DFT results

* C2 N4 Si1 (Pn3̄m), +2.4% (111) biaxial strain: r²SCAN+rVV10 onset energy of strong light absorption (abs. coeff. 10/μm) 4.889 eV, spectral reflectance at 589 nm 7.062 %, refractive index at 589 nm 1.724, k at 589 nm 0.000, refractive index at 193 nm 1.723, k at 193 nm 1.229
* Al1 O3 Ti1 (R3m): HSE onset energy of strong light absorption (abs. coeff. 10/μm) 5.103 eV, spectral reflectance at 589 nm 11.29 %, refractive index at 589 nm 2.012, k at 589 nm 0.000, refractive index at 193 nm 2.346, k at 193 nm 0.772
* moly disulfide (MoS₂) (P6̄m2), at 2 gigapascals: GW (G0W0@PBEsol) onset energy of strong light absorption (abs. coeff. 10/μm) 2.298 eV, spectral reflectance at 589 nm 38.71 %, refractive index at 589 nm 4.290, k at 589 nm 0.111, refractive index at 193 nm 2.162, k at 193 nm 2.778; vs experimental value: MoS2 (hexagonal, P63/mmc) at ambient pressure: refractive index 4.7 (at 589 nm, single value for anisotropic crystal)
* magnesium monoxide (MgO) (R3m): HSE onset energy of strong light absorption (abs. coeff. 10/μm) 5.722 eV, spectral reflectance at 589 nm 5.652 %, refractive index at 589 nm 1.624, k at 589 nm 0.000, refractive index at 193 nm 1.856, k at 193 nm 0.235; vs experimental value: MgO (Fm-3m): refractive index 1.74 (at 589 nm)
* MgTe (P42/mnm), -1% uniaxial strain along [100]: TASK onset energy of strong light absorption (abs. coeff. 10/μm) 5.331 eV, spectral reflectance at 589 nm 11.43 %, refractive index at 589 nm 2.021, k at 589 nm 0.000, refractive index at 193 nm 2.872, k at 193 nm 1.862
* Mg2 Pb2 S2 Se1 Te1 (Pm): r²SCAN onset energy of strong light absorption (abs. coeff. 10/μm) 2.428 eV, spectral reflectance at 589 nm 27.09 %, refractive index at 589 nm 3.171, refractive index at 193 nm 1.654, k at 193 nm 1.569
* O9 Pb1 Sr3 Ti2 (P3̄m1), lattice parameters set to Sr₃PbSn₂O₉ values: r²SCAN onset energy of strong light absorption (abs. coeff. 10/μm) 3.029 eV, spectral reflectance at 589 nm 18.65 %, refractive index at 589 nm 2.520, k at 589 nm 0.000, refractive index at 193 nm 2.131, k at 193 nm 0.980
* Ag1 F4 Sc1 (P4/mmm): RS-DDH onset energy of strong light absorption (abs. coeff. 10/μm) 7.326 eV, spectral reflectance at 589 nm 4.786 %, refractive index at 589 nm 1.560, k at 589 nm 0.000, refractive index at 193 nm 1.727, k at 193 nm 0.003
* Ba1 Fe1 O6 Sb1 (P312), lattice parameters set to BaRuSbO₆ values: r²SCAN onset energy of strong light absorption (abs. coeff. 10/μm) 1.873 eV, spectral reflectance at 589 nm 30.94 %, refractive index at 589 nm 3.178, k at 589 nm 0.975, refractive index at 193 nm 1.123, k at 193 nm 0.743
* nickel tungsten oxide (NiWO₄) (P2/c), (010) plane strained biaxially by +2%, remaining dimensions unchanged: GGA-PBEsol onset energy of strong light absorption (abs. coeff. 10/μm) 2.346 eV, spectral reflectance at 589 nm 28.02 %, refractive index at 589 nm 3.236, k at 589 nm 0.199, refractive index at 193 nm 1.732, k at 193 nm 1.160
* copper(I) dicyanamide (CuC₂N₃) (Cmcm): DD-RSH-CAM onset energy of strong light absorption (abs. coeff. 10/μm) 5.105 eV, spectral reflectance at 589 nm 10.74 %, refractive index at 589 nm 1.975, k at 589 nm 0.000, refractive index at 193 nm 2.195, k at 193 nm 0.957
* strontium monoaluminate (SrAl₂O₄) (P2₁): TPSS onset energy of strong light absorption (abs. coeff. 10/μm) 5.891 eV, spectral reflectance at 589 nm 7.024 %, refractive index at 589 nm 1.721, k at 589 nm 0.000, refractive index at 193 nm 2.086, k at 193 nm 0.213; vs experimental value: refractive index 1.663 (at 589 nm, greatest principal value)
* Al7 N2 P5 (I4̄m2): HSE onset energy of strong light absorption (abs. coeff. 10/μm) 3.414 eV, spectral reflectance at 589 nm 23.83 %, refractive index at 589 nm 2.907, refractive index at 193 nm 2.553, k at 193 nm 2.992
* coesite (SiO2) (C2/c), -1% biaxial strain in the (100) plane: evGW0@r²SCAN onset energy of strong light absorption (abs. coeff. 10/μm) 10.93 eV, spectral reflectance at 589 nm 4.079 %, refractive index at 589 nm 1.506, k at 589 nm 0.000, refractive index at 193 nm 1.573, k at 193 nm 0.000; vs experimental value: unstrained SiO2 (coesite, C2/c): refractive index 1.6 (at 589 nm)
* Al1 Hf1 La1 O5 (C2/c): DD-r²SCANH onset energy of strong light absorption (abs. coeff. 10/μm) 7.250 eV, spectral reflectance at 589 nm 9.122 %, refractive index at 589 nm 1.865, k at 589 nm 0.000, refractive index at 193 nm 2.205, k at 193 nm 0.005
* YCsO2 (P63/mmc): r²SCAN onset energy of strong light absorption (abs. coeff. 10/μm) 3.810 eV, spectral reflectance at 589 nm 11.33 %, refractive index at 589 nm 2.015, k at 589 nm 0.017, refractive index at 193 nm 2.204, k at 193 nm 0.688